Formula & System & Functional & E_vac − E_F [eV] \\
\hline
TiSnSe4 & freestanding sheet & r²SCAN & 5.91 \\